compound, symmetry, system, method, calculated band gap [eV], observed
(0 0 1)-oriented As1 Hg1 Sb1 Sn3 surface, No. 11, t_film = 8.9 Å, r2SCAN, 0.00, -
TaNb2Mo3, P4/mmm, "(101) surface, 6.1 Å film", HSE06, 0.00, -
Nb1 O4 Ti1, No. 51, -, PBEsol, 0.00, -
(1 0 0)-oriented alpha-tellurium(IV) oxide surface, No. 92, t_film = 7.3 Å, HSE03, 3.99, "bulk TeO2 (α, P41212): optical gap 3.75 eV"
Ru2Te3, R-3, -, PBEsol+SOC, 0.00, -
(1 0 1)-oriented Ga4 Sc1 V2 surface, No. 139, t_film = 12.0 Å, LDA, 0.00, -
Al3 Cu2, No. 12, -, r2SCAN, 0.00, -
LaHS2, P21/m, "(110) surface, 10.1 Å film", optB88-vdW, 2.50, -
Mg1 S1 Te3 Zn3, No. 38, -, PBEsol+D3, 0.53, -
S1 Se3 Zn4, No. 156, -, SCAN+rVV10, 1.78, -
SrLaGaO4 (strontium lanthanum gallate), No. 107, "(1 0 0) facet, t_film = 9.6 Å", HSE12, 4.32, -
Al2 Li4 S3 Se5 Tl2, No. 1, -, B1WC, 2.60, -
In3 Pd2 Pt1 U3, No. 174, -, HSE12, 0.00, -
Mn1 N3 Sr1 Zr1, -, "(110) film, roughly 9 angstroms thick, using the ordered phase's crystallographic axes, outermost strontium atoms replaced by barium", HISS, 1.62, -
MgNiIn, Pnma, "(010) surface, 10.7 Å film", rev-vdW-DF2, 0.00, -
(1 0 0)-oriented Be2 P2 Ra1 surface, No. 139, t_film = 9.4 Å, HISS, 0.89, -